Calculated properties

## MgSc8(SH)6S10 (space group C2)
r2SCAN meta-GGA results
volume: 20 Å^3/atom

## CdBaSiTe₄ (space group Ama2)
r²SCAN+rVV10 results
E_f: -0.8 eV atom⁻¹

## SnPbY₂Ge₂ (space group Pmmn), (001) slab, slab: large
the study of adsorption in HSE06+D4 (starting from r²SCAN's structures) results
HSE06-D4 Ead of O: 1.16 eV

## IrCo₃ (space group P2/m)
r2SCAN meta-GGA results
site magnetic moment (max.): 2.02 μ_B
Js: 1.48 T
absolute DOS spin polarization at EF: 35 %
lowest energy among non-FM spin configurations, referenced to FM: 19 meV per magnetic atom

## Ti2PdAl8 (space group P4/mmm)
r2SCAN meta-GGA results
calculated density: 3.95 g/cm³
signed distance to the hull of all other phases (positive above): 60 meV per atom
atomization energy per atom: 4.28 eV atom⁻¹
Fermi-level density of states: 0.52 per eV per atom

## Al₁₁Y₆GeN₁₈ (space group P1)
r²SCANh results
volume: 12 Å^3/atom

## CrSr₃N₃ (space group P6₃/m)
r2SCAN meta-GGA results
shear modulus: 33 GPa
Young's modulus: 83 GPa

## Co8Ir15Zn9 (space group P3m1)
r2SCAN meta-GGA results
E_f: -0.1 eV atom⁻¹

## delta-WN (space group P6̄m2), (0001) slab
RPBE results
RPBE adsorption energy of N: -1.44 eV

## BC7 (space group P63/mmc)
r²SCAN+D4 results
calculated density: 2.25 g/cm³
signed distance to the hull of all other phases (positive above): 175 meV per atom
Fermi-level density of states: 0.11 per eV per atom

## LiCa2Ni2 (space group R-3m)
r2SCAN meta-GGA results
signed distance to the hull of all other phases (positive above): 38 meV per atom
Fermi-level density of states: 0.61 per eV per atom

## MgCaTe₂ (space group R3̄m)
r²SCAN+rVV10 results
volume: 29 Å^3/atom